Simulation summary

At the HSE06 on r²SCAN geometries level, InGaZnO4 (R3m) with Sc on 11.1% of the Zn sites (1.4×10²¹ cm⁻³) (crystal with Ga and Zn in separate layers, periodic array of neutral dopants, at the undoped r2SCAN lattice, no spin-orbit coupling) (remark: this method missed its lab check) shows a calculated band gap change of the undoped host at the same electron concentration in a jellium background of -0.130 eV, an absorption-edge upshift ΔE (undoped host + jellium, same electron concentration n) of 1.257 eV, an optical effective mass of the undoped host with the same number of electrons added in a jellium background of 0.443 m0 and an unscreened plasma frequency of the undoped host with the same number of electrons in a jellium background of 2.06 eV.

According to LAK on r²SCAN geometries, an O atom (neighbours Ga at 1.83 Å (which has 4 O), Ga at 1.89 Å (4 O), Ga at 1.98 Å (5 O); 2.41 Å from the defect) at interstitial H (charge -1; as H on metal; nearest metals Ga at 1.6 Å, Ga at 1.8 Å, Ga at 3.3 Å, Ga at 3.3 Å and Ga at 3.4 Å) in non-crystalline Ga<sub>2</sub>O<sub>3</sub> (remark: such values missed their lab check; a learned potential made the glass; usually not the lowest form at this charge) has an oxygen-17 quadrupolar coupling C_Q of 4.61 MHz and a quadrupolar asymmetry of 0.58.

According to PBEsol on HSE06 geometries, the B–O complex (B<sub>Si</sub>–O<sub>N</sub>) in N<sub>2</sub>OSi<sub>2</sub> (Cmc2<sub>1</sub>) (charge -1, spin 1/2, about C1 symmetry, nucleus: Si with 1 O at 1.64 Å, 3 N at 1.71 to 1.78 Å and 1 B at 2.27 Å, 2.27 Å from the atom with the most spin) (remark: this charge is never the stable one) has an atomic spin population (Voronoi partitioning) of 0.110 electrons.

According to r2SCAN, interstitial H near the SiO<sub>2</sub> interfaces with the +c and −c polar faces of 4H-SiC (interface model 3) (d = 2.0 Å into a-SiO<sub>2</sub>, interface 2 (4H-SiC C face, (000-1)), 1C bonded at charge +1, 1C bonded at charge -1) (remark: one site in one model; includes a wider rearrangement of the stack; its rebonding leaves an atom further out short of a bond; the H stays a proton, with its electrons on the stack's own atoms; its depth differs with its charge; the same calculation in HSE06 missed its lab check) has an effective correlation energy U for defect charge q = 0 of -0.96 eV.

According to HSE06 ΔSCF on r²SCAN+rVV10 geometries, a C atom (in C6H18N3Ti; bonded to 3 H and N; one of 6 alike) of reacted Ti(NMe2)4 (split into C6H18N3Ti (on O and Zn) and C2H6N (on Ga)) on clean amorphous InGaZnO<sub>4</sub> (adsorbed at an areal density of 0.86/nm²) (remark: not checked against measurements; one small patch, and a learned potential made the glass; other products may be lower) has a ΔBE(C 1s) referenced to C with 3 H neighbors and one N neighbor in gaseous Ti(NMe2)4, 8-atom average of 1.07 eV.

At the harmonic transition-state theory on RPBE//rev-vdW-DF2 level, the reaction CH3C(CH2)OH* → CH3C(CH)OH* + H* on Al/Ru-terminated RuAl(110) shows a lg(k<sub>fwd</sub>/s⁻¹) at 200 °C of 12.0, a lg(k<sub>fwd</sub>/s⁻¹) at 300 °C of 12.2, a lg(k<sub>fwd</sub>/s⁻¹) at 400 °C of 12.4, a log₁₀(k_−1/s⁻¹), reverse step, per site with θ = 1 for each reacting adsorbate, T = 300 °C of 8.1 and a log10 of the fraction of gas-phase collisions with the surface that lead to reaction at 300 °C of -3.7.

According to PBEsol on r²SCAN geometries, Be migration by the vacancy mechanism in Ti2CN (I41/amd) (an ordered alloy, on Ti's site, paired with a vacancy of Ti) (remark: the same calculation in r2SCAN missed its lab check; diffusion in real samples may be far faster) has an equilibrium-vacancy diffusion activation energy with μ_Ti set to bulk Ti of 9.61 eV.

At the HSE06 level, Si on Al's site next to Si on Al's site in theta-Al2O3 (C2/m) (charge -1, spin 1/2, on the Al site with 4 O at a mean 1.77 Å and the Al site with 6 O at a mean 1.93 Å, about Cs symmetry, nucleus: O with 3 Al at 1.77 to 1.82 Å, 3.25 Å from the atom with the most spin) (remark: this charge is never the stable one) shows a ¹⁷O isotropic hyperfine coupling constant of -68.0 MHz, an anisotropic ¹⁷O hyperfine coupling constant b (A∥ = a + 2b) of -7.67 MHz, a ¹⁷O nuclear quadrupole coupling e²Qq/h of 3.56 MHz, a η<sub>EFG</sub> of 0.37, an atomic spin population (Voronoi partitioning) of 0.056 electrons and a site-projected net spin of s character (PAW sphere) of 0.007 electrons.